Simulation summary

Crystal, Functional, Shortest film–substrate distance [angstrom]
R-3m Bi2GeTe4(0001) on Fd-3m C(111), r²SCAN+rVV10, 2.50